DFT results

compound & space group & method & remark & result & experiment \\
\hline
AgBa2Ge3 & #69 & r²SCAN & - & λ at the reflectance dip 440 nm; reflectivity at the dip wavelength 38 % & - \\
CeIrSi3 & #107 & r²SCAN & - & unscreened Drude plasma frequency ħω_p 2.39 eV; lowest bare plasma energy over all polarisations 2.04 eV; lowest plasmon frequency 16.85 eV; αs (opaque sample) 46 %; VLT (10 nm film) 21 %; hyperbolic bandwidth 0.00 eV & - \\
Hg5O10Re2 & #14 & r²SCAN+rVV10 & - & B/G ratio 3.18; longitudinal sound velocity vL 2.63 km/s; transverse wave speed cT 1.24 km/s; mean sound speed 1.40 km/s; Debye temperature 161 K; κL,min 0.43 W/mK & - \\
As7V12 & #174 & r²SCAN & - & number of electrons in occupied 3d states per V atom 4.1; EF-referenced center of mass of the occupied V 3d partial DOS -2.03 eV; number of electrons in occupied 4s states per As atom 1.5; EF-referenced center of mass of the occupied As 4s partial DOS -12.41 eV; number of electrons in occupied 4p states per As atom 3.8; EF-referenced center of mass of the occupied As 4p partial DOS -4.65 eV & - \\
AsSbTi2Zr2 & #107 & r²SCAN & - & atomic volume 19 Å³/atom & - \\
CeCl6CuK & #15 & r²SCAN+rVV10 & - & number of electrons in occupied 3p states per K atom 6.0; EF-referenced center of mass of the occupied K 3p partial DOS -12.94 eV; number of electrons in occupied 5d states per Ce atom 1.7; number of electrons in occupied 4f states per Ce atom 1.2; EF-referenced center of mass of the occupied Ce 4f partial DOS -0.75 eV; number of electrons in occupied 3d states per Cu atom 9.5 & - \\
I8KPb2Y & #10 & r²SCAN+rVV10 & - & distance to the convex hull 55 meV/atom; cohesive energy per atom 3.06 eV/atom; crystal density 4.92 g/cm^3; spin-orbit-corrected formation energy per atom -1.086 eV/atom & - \\
BCu2Ir3Mg3 & #189 & r²SCAN & metallic, and in good metals electrons carry most of the heat & B/G ratio 2.18; longitudinal sound velocity vL 4.95 km/s; transverse wave speed cT 2.64 km/s; mean sound speed 2.95 km/s; Debye temperature 371 K; κL,min 1.0 W/mK & - \\
BaCa2LaRu & #123 & r²SCAN & - & imaginary part of the dielectric constant due to interband transitions at 0.5 eV 45; imaginary part of the dielectric constant due to interband transitions at 0.75 eV 34; imaginary part of the dielectric constant due to interband transitions at 1 eV 30; imaginary part of the dielectric constant due to interband transitions at 1.25 eV 21; imaginary part of the dielectric constant due to interband transitions at 1.5 eV 15; imaginary part of the dielectric constant due to interband transitions at 2 eV 14 & - \\
titanium aluminide & #62 & r²SCAN & - & modulus of rigidity 73.7 GPa; modulus of elasticity in tension 182 GPa; Poisson's coefficient ν 0.24; crystal density 3.86 g/cm^3; K 115 GPa; AU 1.1 & TiAl (P4/mmm): shear modulus = 58.5 GPa (single crystal, relaxed, resolved on {111}<11-2> slip system, from measured elastic constants), Young's modulus = 176 GPa (polycrystal, 298 K, stoichiometric binary), density = 3.9 g/cm³; TiAl (γ, P4/mmm): Poisson's ratio = 0.238, bulk modulus = 111 GPa \\
C20H20MnN2O8 & P-1 & r²SCAN+rVV10 & - & number of electrons in occupied 2p states per N atom 3.2; occupied N 2p band center relative to the valence band maximum -5.46 eV; number of electrons in occupied 1s states per H atom 0.6; occupied H 1s band center relative to the valence band maximum -7.35 eV; number of electrons in occupied 3d states per Mn atom 5.2; occupied Mn 3d band center relative to the valence band maximum -1.85 eV & - \\
CuKNaO7P2 & #14 & HSE & - & theoretical band gap 4.4 eV & - \\
BCoLa & #129 & r²SCAN+rVV10 & - & absorption cross section per particle volume (C_abs/V) for a small sphere immersed in water, 400 to 700 nm 19 μm²/μm³; absorption cross section per particle volume (C_abs/V) for a small sphere immersed in water, 700 to 1350 nm 6.7 μm²/μm³ & - \\
Pd3Au2B & Immm & r²SCAN & - & ρλ along the worst axis 14.3 ×10⁻¹⁶ Ω m² & - \\
Br6MnNaNp & #163 & r²SCAN+U & - & atomic volume 32 Å³/atom & - \\
MnO24P6V5 & #1 & r²SCAN+U & - & 300 K effective density of valence-band states NV 1.2e+21 per cm³; valence-band separation Ev1 − Ev2 within the VBM spin channel 0.01 eV; energy distance to the opposite-spin VBM 0.20 eV & - \\
AlHfZn2Zr & #38 & r²SCAN & - & ρλ along the worst axis 29.3 ×10⁻¹⁶ Ω m² & - \\
Au6InLa2 & #164 & r²SCAN & - & number of electrons in occupied 5d states per La atom 2.1; EF-referenced center of mass of the occupied La 5d partial DOS -3.04 eV; number of electrons in occupied 4f states per La atom 0.2; EF-referenced center of mass of the occupied La 4f partial DOS -2.46 eV; number of electrons in occupied 5d states per Au atom 9.6; EF-referenced center of mass of the occupied Au 5d partial DOS -4.62 eV & - \\
C14H22CoN4O10 & #2 & r²SCAN+rVV10 & - & minimum hydrogen–oxygen bond distance d_min 0.98 Å; minimum hydrogen–carbon bond distance d_min 1.08 Å; minimum nitrogen–oxygen bond distance d_min 1.25 Å; minimum nitrogen–carbon bond distance d_min 1.34 Å; minimum cobalt–oxygen bond distance d_min 2.07 Å & - \\
CrFe2O12P3 & #167 & r²SCAN+U & - & maximum spin moment within an atomic sphere 3.97 μ_B; mean spin-splitting energy over the uppermost 1 eV of the occupied bands 0.014 eV; avg. spin splitting (CBM to CBM + 1 eV) 0.003 eV; energy difference E_non-AM − EAM between the most stable non-altermagnetic and altermagnetic orders 1.1 meV per magnetic atom & - \\
AsC2Hf4Zn & #187 & r²SCAN & - & unscreened Drude plasma frequency ħω_p 4.17 eV; lowest bare plasma energy over all polarisations 1.90 eV; lowest plasmon frequency 19.27 eV; αs (opaque sample) 48 %; VLT (10 nm film) 39 %; hyperbolic bandwidth 0.00 eV & - \\
BeCl4Tl2 & #11 & HSE & - & theoretical band gap 4.6 eV & - \\
La4SbSe2Te & #74 & r²SCAN+rVV10 & - & Se 4p projected DOS at the Fermi level (states/eV per Se atom) 0.049 & - \\
Bi2Se4Sr & #63 & r²SCAN+rVV10 & - & electron effective mass mn* (density of states) 0.24 mₑ; conduction-band effective DOS at 300 K 2.9e+18 per cm³; splitting between the lowest and second-lowest conduction bands 0.13 eV; valence-band hole effective mass 0.61 mₑ; effective hole mass for density of states calculations 1.7 mₑ; 300 K effective density of valence-band states NV 5.8e+19 per cm³ & - \\